First-principles data

| compound | symmetry | theory | result |
|---|---|---|---|
| Zr3Pd4P4 | Immm, No. 71 | r2SCAN meta-GGA | electrons per atom (filled shells, Zr 4d) 3.0; band centre from the Fermi level (filled shells, Zr 4d) -3.04 eV; electrons per atom (filled shells, Pd 4d) 9.1; band centre from the Fermi level (filled shells, Pd 4d) -4.09 eV; electrons per atom (filled shells, P 3p) 3.8; band centre from the Fermi level (filled shells, P 3p) -4.60 eV |
| KZr2Te6 | Amm2, No. 38 | r2SCAN+rVV10 | electrons per atom (filled shells, K 3p) 6.0; band centre from the Fermi level (filled shells, K 3p) -14.98 eV; electrons per atom (filled shells, Zr 4d) 2.9; band centre from the Fermi level (filled shells, Zr 4d) -2.80 eV; electrons per atom (filled shells, Te 5s) 1.8; band centre from the Fermi level (filled shells, Te 5s) -11.43 eV |
| Au7Sn2Ge2 | C2/m | r2SCAN meta-GGA | electrons per atom (filled shells, Au 5d) 9.7; band centre from the Fermi level (filled shells, Au 5d) -4.72 eV; electrons per atom (filled shells, Sn 5s) 1.7; band centre from the Fermi level (filled shells, Sn 5s) -7.09 eV; electrons per atom (filled shells, Sn 5p) 2.5; band centre from the Fermi level (filled shells, Sn 5p) -3.62 eV |
| TaWTeSe3 | Pm, No. 6 | r2SCAN+rVV10 | electrons per atom (filled shells, Ta 5d) 4.0; electrons per atom (filled shells, W 5d) 5.0; band centre from the valence band top (filled shells, W 5d) -2.58 eV; electrons per atom (filled shells, Te 5s) 1.8; band centre from the valence band top (filled shells, Te 5s) -11.05 eV; electrons per atom (filled shells, Te 5p) 4.1 |
| ordered LaOBr0.25Cl0.75 | P4mm, No. 99 | r2SCAN meta-GGA | electrons per atom (filled shells, Br 4p) 5.4; band centre from the valence band top (filled shells, Br 4p) -1.40 eV; electrons per atom (filled shells, Cl 3p) 5.5; band centre from the valence band top (filled shells, Cl 3p) -1.81 eV |
| Fe4SnSb12 | Im-3, No. 204 | r2SCAN meta-GGA | electrons per atom (filled shells, Fe 3d) 6.9; band centre from the Fermi level (filled shells, Fe 3d) -2.00 eV; electrons per atom (filled shells, Sn 5s) 1.9; band centre from the Fermi level (filled shells, Sn 5s) -6.57 eV; electrons per atom (filled shells, Sn 5p) 2.0; band centre from the Fermi level (filled shells, Sn 5p) -3.72 eV |
| Ba2Rh6SnAs | R-3 | r2SCAN meta-GGA | electrons per atom (filled shells, Ba 5p) 6.0; band centre from the Fermi level (filled shells, Ba 5p) -13.70 eV; electrons per atom (filled shells, Rh 4d) 8.4; band centre from the Fermi level (filled shells, Rh 4d) -2.51 eV; electrons per atom (filled shells, Sn 5s) 1.4; band centre from the Fermi level (filled shells, Sn 5s) -8.15 eV |
| La3Ru2Sn2 | Immm | r2SCAN meta-GGA | electrons per atom (filled shells, Sn 5s) 1.3; band centre from the Fermi level (filled shells, Sn 5s) -7.52 eV; electrons per atom (filled shells, Sn 5p) 2.8; band centre from the Fermi level (filled shells, Sn 5p) -2.12 eV |
| ScPdAl3 | Pnma, No. 62 | r2SCAN meta-GGA | electrons per atom (filled shells, Sc 3d) 1.8; band centre from the Fermi level (filled shells, Sc 3d) -1.54 eV; electrons per atom (filled shells, Pd 4d) 9.3; band centre from the Fermi level (filled shells, Pd 4d) -4.56 eV; electrons per atom (filled shells, Al 3p) 2.3; band centre from the Fermi level (filled shells, Al 3p) -3.34 eV |
| K2CdAu4S4 | Ibam, No. 72 | r2SCAN meta-GGA | electrons per atom (filled shells, S 3p) 4.9; band centre from the valence band top (filled shells, S 3p) -2.82 eV |
| LiCuP2O6 | C2/c, No. 15 | r2SCAN meta-GGA | electrons per atom (filled shells, Cu 3d) 9.8; band centre from the valence band top (filled shells, Cu 3d) -0.89 eV; electrons per atom (filled shells, P 3p) 1.0; band centre from the valence band top (filled shells, P 3p) -7.98 eV; electrons per atom (filled shells, O 2p) 4.8; band centre from the valence band top (filled shells, O 2p) -5.84 eV |
| YZrRh2 | P4/mmm, No. 123 | r2SCAN meta-GGA | electrons per atom (filled shells, Y 4d) 2.0; band centre from the Fermi level (filled shells, Y 4d) -2.62 eV; electrons per atom (filled shells, Zr 4d) 2.8; band centre from the Fermi level (filled shells, Zr 4d) -3.18 eV; electrons per atom (filled shells, Rh 4d) 8.4; band centre from the Fermi level (filled shells, Rh 4d) -2.93 eV |
| NbZn7 | Fm-3m | r2SCAN meta-GGA | electrons per atom (filled shells, Nb 4d) 5.5; band centre from the Fermi level (filled shells, Nb 4d) -1.48 eV; electrons per atom (filled shells, Zn 3d) 10; band centre from the Fermi level (filled shells, Zn 3d) -7.33 eV |
| Er2Au2Sn | P4_2/mnm, No. 136 | r2SCAN meta-GGA | electrons per atom (filled shells, Sn 5p) 3.0; band centre from the Fermi level (filled shells, Sn 5p) -2.84 eV |
| CoNiPd3 | P2_1/m, No. 11 | r2SCAN meta-GGA | electrons per atom (filled shells, Co 3d) 7.6; band centre from the Fermi level (filled shells, Co 3d) -2.83 eV; electrons per atom (filled shells, Ni 3d) 8.7; band centre from the Fermi level (filled shells, Ni 3d) -2.09 eV; electrons per atom (filled shells, Pd 4d) 9.3; band centre from the Fermi level (filled shells, Pd 4d) -3.01 eV |
| Rb2Sc2In2O7 | P-31m | r2SCAN meta-GGA | electrons per atom (filled shells, Rb 4p) 5.9; band centre from the valence band top (filled shells, Rb 4p) -9.72 eV; electrons per atom (filled shells, Sc 3d) 1.2; band centre from the valence band top (filled shells, Sc 3d) -1.94 eV; electrons per atom (filled shells, In 5s) 0.6; band centre from the valence band top (filled shells, In 5s) -4.83 eV |
| Ba4CaAg | C2/c | r2SCAN meta-GGA | electrons per atom (filled shells, Ba 5p) 6.0; band centre from the Fermi level (filled shells, Ba 5p) -14.67 eV; electrons per atom (filled shells, Ag 4d) 9.9; band centre from the Fermi level (filled shells, Ag 4d) -4.91 eV |
| La5Nb2O12 | C2/m, No. 12 | r2SCAN meta-GGA | electrons per atom (filled shells, O 2p) 4.8; band centre from the valence band top (filled shells, O 2p) -3.99 eV |
| AgGaAl4 | P2/c, No. 13 | r2SCAN meta-GGA | electrons per atom (filled shells, Ag 4d) 9.7; band centre from the Fermi level (filled shells, Ag 4d) -6.03 eV; electrons per atom (filled shells, Ga 4s) 1.2; band centre from the Fermi level (filled shells, Ga 4s) -5.76 eV; electrons per atom (filled shells, Ga 4p) 2.1; band centre from the Fermi level (filled shells, Ga 4p) -4.59 eV |
| BaAg2GeTeS3 | P1, No. 1 | r2SCAN+rVV10 | electrons per atom (filled shells, Ge 4p) 2.3; electrons per atom (filled shells, Te 5s) 1.8; band centre from the valence band top (filled shells, Te 5s) -11.50 eV; electrons per atom (filled shells, Te 5p) 4.7; band centre from the valence band top (filled shells, Te 5p) -2.97 eV; electrons per atom (filled shells, S 3p) 4.9 |
| Ni3Cu2Al | P-3m1, No. 164 | r2SCAN meta-GGA | electrons per atom (filled shells, Ni 3d) 8.9; band centre from the Fermi level (filled shells, Ni 3d) -1.81 eV; electrons per atom (filled shells, Cu 3d) 9.8; band centre from the Fermi level (filled shells, Cu 3d) -3.08 eV; electrons per atom (filled shells, Al 3p) 2.5; band centre from the Fermi level (filled shells, Al 3p) -4.31 eV |
| CoAgSn4 | C2/c | r2SCAN meta-GGA | electrons per atom (filled shells, Co 3d) 8.0; band centre from the Fermi level (filled shells, Co 3d) -1.82 eV; electrons per atom (filled shells, Ag 4d) 9.8; band centre from the Fermi level (filled shells, Ag 4d) -5.17 eV; electrons per atom (filled shells, Sn 5s) 1.6; band centre from the Fermi level (filled shells, Sn 5s) -6.99 eV |
| α-EuB2O4 | - | r2SCAN meta-GGA | electrons per atom (filled shells, Eu 5d) 0.7; band centre from the valence band top (filled shells, Eu 5d) -7.32 eV; electrons per atom (filled shells, Eu 4f) 7.0; band centre from the valence band top (filled shells, Eu 4f) -0.13 eV; electrons per atom (filled shells, B 2p) 0.8; band centre from the valence band top (filled shells, B 2p) -8.91 eV |
| Rb2PtI6 | Fm-3m | r2SCAN+rVV10 | electrons per atom (filled shells, Rb 4p) 6.0; band centre from the valence band top (filled shells, Rb 4p) -10.30 eV; electrons per atom (filled shells, Pt 5d) 8.6; band centre from the valence band top (filled shells, Pt 5d) -3.70 eV; electrons per atom (filled shells, I 5p) 5.3; band centre from the valence band top (filled shells, I 5p) -1.75 eV |